Computed values

a-InGaZnO₄ (low density, 5.24 g/cc), O atom (neighbours Ga at 1.82 Å (which has 3 O), Zn at 1.92 Å (4 O), Ga at 1.95 Å (5 O); 2.71 Å from the defect) at interstitial H (charge -1; as H on metal; nearest metals Ga at 1.6 Å, Zn at 1.8 Å, Ga at 3.0 Å, Zn at 3.2 Å and Ga at 3.3 Å) by r2SCAN ΔSCF (remark: not checked against measurements; a learned potential made the glass; usually not the lowest form at this charge; without the cell's charged background, about 0.2 eV higher per unit of positive charge) -> O 1s core-level binding energy shift relative to the O average in the defect-free film -0.08 eV